We ran PBEsol on r2SCAN+rVV10 geometries on a free-standing rutile (P42/mnm) GeO2(110) slab with 6 cation layers (dopants in the surface cation layer: 1 Si for Ge in a bare 2×1 cell of 36 Å²) (remark: not checked against measurements) and found that its solution energy (taking up α-cristobalite and giving off rutile GeO2) is 0.600 eV per Si and its ΔE_vac(doped) − ΔE_vac(undoped) with ΔE_vac taken as dopant-side face minus far face is 0.13 eV.
We ran one-shot HSE06 on r2SCAN+rVV10 orbitals and geometries on a free-standing (101) film of 6 cation layers cut from tetragonal (P42/nmc) ZrO2 (indexed on a 3.6 × 3.6 × 5.2 Å cell, with 2 H2O taken up on each face, doped with 1 Si for Zr per 45 Å² cell, dopants in the middle layers) (remark: not checked against measurements) and found that its silicon doping energy ΔE for film + SiO2 (α-cristobalite) → doped film + ZrO2 (monoclinic) is 1.274 eV per Si.